Calculated properties

[r2SCAN meta-GGA] amorphous In-Zn-O with In:Zn = 5:1, In atom (bonded to 5 O at 2.05 to 2.34 Å), quenched sample no. 4, free of defects (remark: such values missed their lab check, which had only other elements; a learned potential made the glass): quadrupole coupling constant C_Q of ¹¹⁵In = -351 MHz, electric-field-gradient (EFG) asymmetry η = 0.43
[HSE06 on r2SCAN geometries] amorphous In-Ga oxide (In:Ga = 3:1), In atom (bonded to 4 O; 3.63 Å from the defect) at an O vacancy holding one H (charge +1; as H on metal; the missing O was bonded to 3 In and 1 Ga; nearest metals In at 2.1 Å, In at 2.1 Å, Ga at 2.4 Å, In at 2.6 Å and In at 3.6 Å) (remark: such values missed their lab check, which had only other elements; a learned potential made the glass): quadrupole coupling constant C_Q of ¹¹⁵In = 242 MHz
[HSE06 on r2SCAN geometries] amorphous In-Zn-O with In:Zn = 2:1, In atom (bonded to 5 O; to 6 O without the defect; 3.94 Å from the defect) at interstitial H (charge -1; as a hydroxyl; nearest metals In at 2.4 Å, In at 2.6 Å, Zn at 2.7 Å, Zn at 2.7 Å and In at 2.8 Å) (remark: such values missed their lab check, which had only other elements; a learned potential made the glass; it may ionize in a larger cell; metals trap two of the electrons, and in HSE06 such forms are almost never as stable as charge +1): quadrupole coupling constant C_Q of ¹¹⁵In = 283 MHz
[r2SCAN meta-GGA] amorphous In-Ga oxide (In:Ga = 2:1), In atom (bonded to 5 O; 2.93 Å from the defect) at an O vacancy holding two H (charge +2; as one H on metal and a hydroxyl; the missing O was bonded to 1 In and 2 Ga; nearest metals Ga at 2.0 Å, Ga at 2.1 Å, In at 2.4 Å, In at 3.0 Å and Ga at 3.7 Å) (remark: such values missed their lab check, which had only other elements; a learned potential made the glass): quadrupole coupling constant C_Q of ¹¹⁵In = 163 MHz, electric-field-gradient (EFG) asymmetry η = 0.79
[LAK on r2SCAN geometries] amorphous In-Ga-Zn-O (In:Ga:Zn = 3:1:1), In atom (bonded to 5 O; 3.15 Å from the defect) at interstitial H (charge -1; as a hydroxyl; nearest metals Zn at 2.5 Å, Ga at 2.7 Å, In at 2.7 Å, Zn at 2.7 Å and In at 2.9 Å) (remark: such values missed their lab check, which had only other elements; a learned potential made the glass; it may ionize in a larger cell; metals trap two of the electrons, and in HSE06 such forms are almost never as stable as charge +1): quadrupole coupling constant C_Q of ¹¹⁵In = 267 MHz